First-principles data

Within GGA-PBEsol, Sn₂Cu₂Y [P4/nmm] ((001) in-plane biaxial strain of +2%) is found to have a mean in-plane stress σ∥ (positive = tensile) of 2.069 GPa.